Calculated properties

* diamond cubic Si [Fd-3m], Au on Si's site next to Ga on Si's site, charge +1, spin 1/2, about Cs symmetry, nucleus: Si with 3 Si at 2.33 to 2.37 Å and 1 Au at 2.44 Å, 4.09 Å from the atom with the most spin, mean of 2 alike: PBEsol on HSE06 geometries (remark: rough, as it's sensitive to the k-mesh; the isotropic part lacks core polarization) ²⁹Si a<sub>iso</sub> -13.9 MHz, silicon-29 dipolar hyperfine coupling constant (A∥ − A<sub>iso</sub>)/2 -6.72 MHz
* beta-Si<sub>3</sub>N<sub>4</sub>, Si-site Cd (Cd<sub>Si</sub>), charge 0, spin 1, about Cs symmetry, nucleus: Si with 4 N at 1.71 to 1.73 Å, 1.73 Å from the atom with the most spin, mean of 3 alike: HSE06 (remark: the isotropic part lacks core polarization) ²⁹Si a<sub>iso</sub> 13.7 MHz, silicon-29 dipolar hyperfine coupling constant (A∥ − A<sub>iso</sub>)/2 0.19 MHz
* 4H-SiC, Mo at an interstitial site (Mo<sub>i</sub>), 4H polytype, charge +1, spin 1/2, about C3v symmetry, nucleus: Si with 4 C at 1.88 to 1.89 Å, 3.67 Å from the atom with the most spin, mean of 3 alike: PBEsol on HSE06 geometries (remark: the isotropic part lacks core polarization) ²⁹Si a<sub>iso</sub> -10.4 MHz, silicon-29 dipolar hyperfine coupling constant (A∥ − A<sub>iso</sub>)/2 -1.21 MHz
* alpha-quartz SiO<sub>2</sub>, Hf-Al pair (Hf<sub>Si</sub>–Al<sub>Si</sub>), charge 0, spin 1/2, about C1 symmetry, nucleus: Si with 4 O at 1.60 to 1.62 Å, 4.75 Å from the atom with the most spin: PBEsol on HSE06 geometries (remark: HSE06, which gave the structure, may spread the hole too far; the isotropic part lacks core polarization) ²⁹Si a<sub>iso</sub> 1.06 MHz, silicon-29 dipolar hyperfine coupling constant (A∥ − A<sub>iso</sub>)/2 -0.12 MHz
* zinc-blende SiGe, Si-site Mn (Mn<sub>Si</sub>), an ordered alloy, charge -1, spin 2, about Cs symmetry, nucleus: Si with 4 Ge at 2.37 to 2.41 Å, 3.95 Å from the atom with the most spin, mean of 2 alike: DD-PBE0 on HSE06 geometries (remark: may be spin-contaminated; the isotropic part lacks core polarization) ²⁹Si a<sub>iso</sub> -5.81 MHz, silicon-29 dipolar hyperfine coupling constant (A∥ − A<sub>iso</sub>)/2 -0.40 MHz
* HfSiO4 [I41/amd], Y on Hf's site next to a vacancy of O, charge 0, spin 1/2, about Cs symmetry, nucleus: Si with 3 O at 1.61 to 1.62 Å, with the most spin: r2SCAN on HSE06 geometries (remark: this charge is never the stable one; the isotropic part lacks core polarization) ²⁹Si a<sub>iso</sub> -573 MHz, silicon-29 dipolar hyperfine coupling constant (A∥ − A<sub>iso</sub>)/2 -43.5 MHz
* sinoite (Si<sub>2</sub>N<sub>2</sub>O), Si-site Ni (Ni<sub>Si</sub>), charge +1, spin 5/2, about C1 symmetry, nucleus: Si with 1 O at 1.61 Å and 3 N at 1.71 to 1.74 Å, 3.09 Å from the atom with the most spin, mean of 2 alike: PBEsol on HSE06 geometries (remark: the isotropic part lacks core polarization) ²⁹Si a<sub>iso</sub> 3.16 MHz, silicon-29 dipolar hyperfine coupling constant (A∥ − A<sub>iso</sub>)/2 -0.38 MHz